DFT results

We ran PBEsol on the band of the Si-O stretch of OH bonded to Ru and Si (one mode per cell) at the reacting site after the step O-H* + Ru(EtCp)(dmpd) → O-Ru(EtCp)* + Hdmpd (dmpd = 2,4-dimethylpentadienyl) on (101) surface of α-cristobalite SiO2 with 4.9 Q³ silanols/nm² (1.6 nm² cell) (remark: the product may have lower forms) and found that its mean length of the stretching bonds is 1.668 Å.